First-principles data

1. monoclinic AgMgGaTe<sub>3</sub> (010) surface (Cc): r2SCAN+rVV10 E<sub>vac</sub> − E<sub>VBM</sub> 5.40 eV
2. perovskite SrBiO<sub>3</sub> (010) surface: r²SCAN E<sub>vac</sub> − E<sub>VBM</sub> 5.19 eV
3. Mo3I8 (P21/c), (100) surface: r2SCAN+rVV10 E<sub>vac</sub> − E<sub>VBM</sub> 6.41 eV
4. Hg2Mo2O7 (P2/c), (10-4) surface: r²SCAN E<sub>vac</sub> − E<sub>VBM</sub> 7.13 eV
5. Cd3SiO5 (P4/nmm), (101) surface: r2SCAN+rVV10 E<sub>vac</sub> − E<sub>VBM</sub> 6.02 eV
6. monoclinic La<sub>2</sub>NbO<sub>5</sub> (110) surface (C2/m): r²SCAN E<sub>vac</sub> − E<sub>VBM</sub> 1.58 eV
7. CsDyZnO3 (Cmcm), (010) surface: r²SCAN (remark: 4f levels left out) E<sub>vac</sub> − E<sub>VBM</sub> 3.50 eV
8. monoclinic magnesium niobate (110) surface (P2<sub>1</sub>/c): r²SCAN E<sub>vac</sub> − E<sub>VBM</sub> 7.80 eV
9. orthorhombic Al<sub>2</sub>CS (210) surface (Pna2<sub>1</sub>): r²SCAN E<sub>vac</sub> − E<sub>VBM</sub> 4.57 eV
10. rhombohedral RuSi<sub>15</sub>N<sub>32</sub> (0001) surface (R-3): r²SCAN E<sub>vac</sub> − E<sub>VBM</sub> 4.52 eV
11. cadmium telluride (100) surface: r2SCAN+rVV10 E<sub>vac</sub> − E<sub>VBM</sub> 5.50 eV [lab value: CdTe (F-43m): ionisation energy 5.78 eV]
12. Hf2TiO6 (P21/c), (13-1) surface: r²SCAN E<sub>vac</sub> − E<sub>VBM</sub> 6.87 eV
13. rhombohedral CdGa<sub>4</sub>As<sub>4</sub>S (11-20) surface (R3m): r²SCAN E<sub>vac</sub> − E<sub>VBM</sub> 5.34 eV
14. trigonal aluminum sulfide (0001) surface (P-3m1): r2SCAN+rVV10 E<sub>vac</sub> − E<sub>VBM</sub> 7.21 eV
15. orthorhombic CaAl<sub>2</sub>Se<sub>4</sub> (011) surface (Cccm): r²SCAN E<sub>vac</sub> − E<sub>VBM</sub> 6.56 eV
16. rhombohedral CaVO<sub>2</sub> (10-14) surface (R-3m): r2SCAN+U E<sub>vac</sub> − E<sub>VBM</sub> 1.93 eV